compound & space group & system & functional & remark & result \\
\hline
zirconium disilicide & No. 63 & O at a vacancy trap on the Si sublattice, lowest-energy Si site, O coordinated by 1 Si and 2 Zr & DFT-r2SCAN & rough, from a coarse k-mesh & V_rel 0.0 Å^3 \\
gaseous Al(acac)3 & - & name: tris(acetylacetonato)aluminium & G0W0@ωB97X-D3(BJ)//ωB97X-D3(BJ) & not checked against measurements & binding energy of occupied level 26, counted from the highest, with levels of like energy grouped 31.7 eV \\
(2 3 1) anti-phase boundary with a 1/2[1 -1 1] shift in CsCl-structured ScAl & - & - & DFT-PBEsol & not checked against measurements & antiphase domain boundary energy 0.423 J m⁻² \\
(-111)-oriented monoclinic HfO2 after surface hydroxylation (2.3 × 10¹⁴ terminal and 2.3 × 10¹⁴ bridging OH groups/cm²) & - & Cl atom (in Cl4Ta; bonded to Ta, and to Hf of the surface; Cl-Ta 2.44 Å, Cl-surface Hf 2.81 Å) of the adsorbed product of the step O-H* + TaCl5 → O-TaCl4* + HCl, 0.76 nm⁻² coverage & r2SCAN ΔSCF on r2SCAN+rVV10 geometries & not checked against measurements; the product may have lower forms & Cl 2p3/2 BE shift from the 5-atom average of Cl bonded to Ta in gas-phase TaCl5 -2.24 eV; initial-state contribution to the Cl 2p3/2 XPS shift relative to Cl bonded to Ta in the isolated TaCl5 molecule, averaged over 5 such atoms -1.19 eV; final-state component of the Cl 2p3/2 core-level shift (CLS) vs. Cl bonded to Ta in gas-phase TaCl5, mean of 5 such atoms -1.05 eV \\
aqueous cleavage of the Si-Cl bond of Si(SiH3)3-Cl (a cluster model of silicon after a halogen's etch) by HO2⁻ (keeping its O-O bond) & - & 3 extra explicit H2O, [etchant] = 1 M, associative pathway & PBE0-D3(BJ)/SMD//B3LYP-D4 & this method missed its lab check; rough, as its top isn't a saddle & free energy of activation ΔG_act (25 °C, max. rise from reactants or any prior minimum) 24.1 kJ/mol; log10 of the per-bond transition state theory rate in s⁻¹ at 25 °C in 1 M etchant 8.6 \\
O-vacancy defect in a-In-Ga-Zn-O of metal composition In:Ga:Zn = 3:2:1 (atomic) & - & site-averaged value & DD-PBE0 + transition-state theory with r2SCAN prefactors & a learned potential made the glass; not checked against measurements; only 15 of 32 sites gave a value; in r2SCAN it would probably ionise first at most sites; a larger cell would probably lower r2SCAN's barrier at most sites & log₁₀ Γ_v (Γ_v in s⁻¹), minimum-barrier vacancy hop, charge 0, T = 100 °C -6.6; log₁₀ Γ_v (Γ_v in s⁻¹), minimum-barrier vacancy hop, charge 0, T = 250 °C -0.8; log₁₀ Γ_v (Γ_v in s⁻¹), minimum-barrier vacancy hop, charge 0, T = 400 °C 2.4 \\
α-Ga2O3 (R-3c) with W/(W+Ga) = 3.12% (1.3×10²¹ cm⁻³) & - & dopants neutral and periodically arranged, cell fixed at undoped r2SCAN, Wyckoff site symmetry 3, no SOC & HSE06 on r2SCAN geometries & not checked against measurements & total moment μ_tot per dopant 3 Bohr magnetons; on-site magnetic moment of tungsten 2.31 Bohr magnetons; magnetic moment on the neighbours of W 0.10 Bohr magnetons \\
substoichiometric polar Pca2_1 ZrO2 with uncompensated oxygen vacancies occupying 3.12% of the O sublattice & - & (001) film at +2% biaxial strain (Zr32O62 cell), uniform switching through the Pbcm phase, oxygen moving across the cation layers & DFT (LDA) & the same calculation in r2SCAN+rVV10 missed its lab check; real films switch at far lower fields & intrinsic coercive field from the maximum slope of the switching path, forward 10.5 MV/cm; intrinsic switching field from the maximum slope of the energy path, backward 10.4 MV/cm \\